First-principles data

[r2SCAN+rVV10] (100) surface of Si0.5Ge0.5 in the 2×1 reconstruction with one H at each end of every dimer, etch step (*Ge)(*Si)Ge(OH)2 + H2O(g) + H2O(g) → (*Si)Ge(OH)3 + *GeH + H2O(g) (H2O breaking the Ge-Ge back bond, with a second H2O as the proton's relay; once the site has reacted with 1 H2O), Ge centre, initial d(Ge–O) = 1.79, 1.80 Å, d(Ge–Si) = 2.40 Å, d(Ge–Ge) = 2.44 Å, breaking the bond initially 2.44 Å long, 1.22 nm² cell (remark: this method missed its lab check on barriers; one random arrangement of the alloy): forward barrier from the adsorbed state = 2.17 eV, barrier height relative to the separated reactants = 1.07 eV, activation energy of the reverse reaction starting from the adsorbed products = 1.34 eV
[r2SCAN+rVV10] pristine palladium (111) substrate, surface Pd atom (bonded to 9 Pd, and to As of the adsorbate; level with the adsorbate-free surface's top heavy atom; one of 2 alike) beside reacted AsH3 (split into As (on Pd) and 3 × H (on Pd)), surface concentration Γ = 0.95 nm⁻² (remark: other products may be lower): min. Pd-Pd bond distance = 2.70 Å, longest Pd–Pd bond length = 2.91 Å, Pd–As(ads) bond length = 2.32 Å
[HSE06+D3(BJ)//r2SCAN+rVV10] cobalt 4-mer on clean hexagonal La2O3(0001), without surface reaction (remark: the same calculation in r2SCAN+rVV10 missed its lab check): total energy difference, heaped or upright configuration minus flat-lying configuration = 0.47 eV
[r2SCAN] amorphous In-Ga-Zn-O (In:Ga:Zn = 3:1:1), O atom (bonded to 2 In and 2 Zn; 3.33 Å from the defect) at interstitial H (charge -1; as H on metal; nearest metals Zn at 1.6 Å, In at 1.9 Å, In at 2.3 Å, Zn at 3.0 Å and Zn at 3.5 Å) (remark: not checked against measurements; a learned potential made the glass; usually not the lowest form at this charge; without the cell's charged background, about 0.2 eV higher per unit of positive charge; with the core hole its sign may differ): initial-state O 1s core-level shift (CLS) from the mean O binding energy in the defect-free film = -0.12 eV, initial-state chemical shift of the O 1s XPS binding energy from the same atom's defect-free value = -0.10 eV
[PBEsol on rescaled r2SCAN geometries] ruthenium (P63/mmc), free-standing 1.17 nm thick (10-10) film, 10 atomic planes, Ru termination top and bottom with bulk-truncated d12 = 0.78 Å, ordered F adsorption on the top side, coverage 8.7 atoms/nm², 300 K, I ∥ [0001] (remark: not checked against measurements; functionals differ widely on its moments): ballistic conductance per unit width for a Fermi level shift of -0.2 eV = 13.7 G₀/nm, ballistic conductance per unit width for a Fermi level shift of -0.1 eV = 13.6 G₀/nm, ballistic conductance per unit width for a Fermi level shift of +0.1 eV = 14.3 G₀/nm, ballistic conductance per unit width for a Fermi level shift of +0.2 eV = 15.9 G₀/nm
[r2SCAN ΔSCF on r2SCAN+rVV10 geometries] pristine tungsten (110) substrate, Ru atom (bonded to 5 C, and to 2 W of the surface) of intact adsorbed tricarbonyl(1,3-cyclohexadiene)ruthenium, surface concentration Γ = 0.88 nm⁻² (remark: its lab check passed, but had no case like this; partly dissociated, with a bond stretched by over 18%; its calibration, in a metal, may not carry over; less sure for a transition metal in a compound): EB(Ru 3d5/2) (EF = 0, calibrated to one experimental line) = 280.20 eV
[r2SCAN on PBEsol geometries] silver (Fm-3m), Sc on Ag's site at the 1/2⟨110⟩ edge dislocation, b = 1/2⟨110⟩, line direction ⟨112⟩, slip plane (111), defect spacing of 9.9 Å along the line (remark: this method missed its lab check): Eb to the dislocation, positive if attractive = 0.11 eV
[HSE06 ΔSCF on r2SCAN+rVV10 geometries] amorphous InGaZnO4 with 6.9 OH per nm², N atom (bonded to 2 C and Zr; accepting an H bond from O) of intact adsorbed ZrCp(NMe2)3, coverage 0.86 per nm² (remark: not checked against measurements; one small patch, and a learned potential made the glass; the surface is metastable, as it has a lower form; at best metastable, as a reacted form is lower): ΔBE N 1s vs. isolated ZrCp(NMe2)3 molecule (N bonded to 2 C and Zr, 3-atom average) = -0.17 eV
[HSE06-D3(BJ)//r2SCAN+rVV10] β-Si3N4(0001) surface with 6.0 F atoms and 6.0 NH groups per nm², etch step (*N)2(*NH)SiF + CF4(g) → (*N)2SiF2 + *NH(CF3) (CF4 breaking the Si-N back bond (to *NH)), cell area 1.50 nm² (remark: r2SCAN+rVV10 missed its lab check on barriers; a structure isn't fully relaxed): forward barrier from the adsorbed state = 4.96 eV, barrier height relative to the separated reactants = 4.79 eV, activation barrier in the backward direction from an intermediate = 1.86 eV, overall barrier height (largest energy of any state relative to any preceding state) = 4.96 eV
[r2SCAN ΔSCF on HSE06 geometries] SiO2 film on the GaN(1-100) substrate, Ga atom (bonded to 3 N at 2.00 to 2.01 Å; 0.0 Å from the defect's centre; 0.7 Å into the GaN from the interface) at a Ga dangling bond (backed by three N) (charge 0; spin moment 1 μB; 0.7 Å into the GaN from the interface) in a stack (remark: atoms' shifts narrowly missed their lab check; one small model of the interface; the mean of any spin-split line): Ga 2p BE shift (reference: mean line position inside defect-free GaN) = -0.20 eV
[optB88-vdW//rev-vdW-DF2] Ni(dmap) adsorbed on Ni/Si-terminated NiSi(111) precovered with 13.0 Si per nm², 1.54 nm² cell, dmap: 1-dimethylamino-2-propoxide (remark: the same calculation in rev-vdW-DF2 missed its lab check on clean surfaces; the surface itself rearranges; the search may have missed a lower arrangement of the layer): ΔE_form, energy zero set by solid Ni and CH4, H2O, NH3 and H2 gases = 1.49 eV
[r2SCAN] α-quartz GeO2 (P3121), vacancy of Ge next to interstitial H, charge -3, C1 symmetry, local vibrational mode: the 3rd highest of 3, mostly of atoms other than the defect's H, in a phonon gap: mode kinetic energy fraction on O at 1.05 Å from the defect's H = 0.69, squared amplitude of the normalized mass-weighted eigenvector on a Ge atom close to the defect = 0.15, squared amplitude of the normalized mass-weighted eigenvector on an O atom close to the defect = 0.07
[LAK with a full core hole on r2SCAN geometries] indium gallium oxide (amorphous, 1 In per 5 Ga), O atom (neighbours Ga at 1.83 Å (which has 4 O), Ga at 1.87 Å (4 O), Ga at 1.87 Å (4 O)), defect-free, melt-quenched sample 8, broadened by 1 eV, energy scale aligned to the experimental peak of ZnO (remark: such values missed their lab check; a learned potential made the glass): oxygen K-edge XAS onset (0.25 Mb cross-section threshold) = 532.90 eV, absorption-weighted mean photon energy ⟨E⟩ at the O K edge from 528 to 548 eV = 538.94 eV, energy of the sole O K-edge XANES peak = 536.2 eV
[transition-state theory on r2SCAN+rVV10] Ag monomer on Au(100) (remark: this method missed its lab check on barriers; the prefactor is assumed, and may be tenfold off): exchange frequency per pathway with a surface atom at 25 °C = 180000 s⁻¹, exchange frequency per pathway with a surface atom at 100 °C = 5.1e+06 s⁻¹, exchange frequency per pathway with a surface atom at 250 °C = 2.2e+08 s⁻¹, exchange frequency per pathway with a surface atom at 400 °C = 1.8e+09 s⁻¹
[HSE06 on r2SCAN+rVV10 geometries] perovskite NaTaO3, (001) film at +2% biaxial strain, space group P1 (remark: not checked against measurements): calculated electronic band gap = 4.02 eV
[HSE06] ordered In0.25Al0.75P (P-43m), boron at the phosphorus position, ordered phase of the alloy: nearest-neighbour distance dNN of B (neighbour: Al), charge +1 = 2.33 Å, off-centre displacement of the B atom at charge +1 = 0.05 Å, nearest-neighbour distance dNN of B (neighbour: Al), charge 0 = 2.18 Å, off-centre displacement of the B atom at charge 0 = 0.07 Å, nearest-neighbour distance dNN of B (neighbour: Al), charge -1 = 2.12 Å, off-centre displacement of the B atom at charge -1 = 0.10 Å
[G0W0@ωB97X-D3(BJ)//ωB97X-D3(BJ)] gaseous PH2(hmds), name: (bis(trimethylsilyl)amino)phosphine (remark: not checked against measurements): binding energy of occupied level 16, counted from the highest, with levels of like energy grouped = 22.0 eV, binding energy of occupied level 17, counted from the highest, with levels of like energy grouped = 22.9 eV, binding energy of occupied level 18, counted from the highest, with levels of like energy grouped = 26.0 eV
[r2SCAN-D4/SMD//B3LYP-D4] HF/H3O⁺ cleavage of the Si-O bond in Si(C6H5)(OH)2-OSiH3, a cluster model of a low-k film or silane monolayer, in aqueous solution, 3 additional explicit water molecules, 1 M preassociated etchant, associative pathway (remark: this method missed its lab check; in ωB97M-V/SMD it lies below a neighboring minimum, so is no barrier from that side): ΔG(TS4) vs. separated reactants (Si–O cleavage, 25 °C) = 39.1 kJ/mol
[r2SCAN+rVV10] BF3 adsorbed on the bare (111) facet of Al, molecular adsorption, coverage 0.91 nm⁻²: ΔΦ = -0.02 eV
[DD-RSH-CAM] zircon-type hafnium silicate, potassium at the hafnium position (remark: this charge state isn't settled): nearest-neighbour distance dNN of K (neighbour: O), charge +1 = 2.26 Å, off-centre displacement of the K atom at charge +1 = 0.18 Å, nearest-neighbour distance dNN of K (neighbour: O), charge -1 = 2.29 Å, off-centre displacement of the K atom at charge -1 = 0.20 Å, nearest-neighbour distance dNN of K (neighbour: O), charge -2 = 2.33 Å, off-centre displacement of the K atom at charge -2 = 0.04 Å
[transition-state theory on rev-vdW-DF2//r2SCAN+rVV10] TiN(111) surface with every next-layer N site taken by O and H bound to one O in three, reaction O-H* + Si2Cl6 → O-Si(SiCl3)Cl2* + HCl (first ligand exchange; SiCl3 = trichlorosilyl), 0.93 nm² supercell (remark: r2SCAN+rVV10 missed its lab check on barriers): log10 of the rate constant in s⁻¹ from the adsorbed state at 300 °C = 3.4, log10 of the rate constant in s⁻¹ from the adsorbed state at 400 °C = 4.6
[PBEsol] (-111) facet of monoclinic HfO2 hydroxylated to 2.3 terminal and 2.3 bridging OH sites per nm², band of the O-H stretch of OH bonded to Hf (one mode per cell) at the reacting site before the step O-H* + SiCl4 → O-SiCl3* + HCl, 1.3 nm² surface cell: average length of the bonds undergoing the stretching vibration = 0.972 Å
[harmonic transition-state theory on r2SCAN+rVV10//rev-vdW-DF2] the reaction SiHCl3* → SiCl3* + H* on Si-terminated tetragonal WSi2(112) precovered with 14.5 Si per nm², 1.24 nm² cell (remark: the same calculation in rev-vdW-DF2 missed its lab check on clean surfaces' barriers; the search may have missed a lower arrangement of the layer): log10 of the reaction probability per gas-surface collision at 300 °C = -4.1
[r2SCAN+rVV10//rev-vdW-DF2] the reaction Rh(hfac)* + O* → Rh(CF3C(O)CC(CF3)O)* + OH* on Rh(100), hfac: hexafluoroacetylacetonate (remark: the same calculation in rev-vdW-DF2 missed its lab check; a bond is so stretched that an adsorbate may be little more than its pieces; the barrier may be too low, as DFT didn't follow the whole path): E_act vs. separately adsorbed reactants = 1.26 eV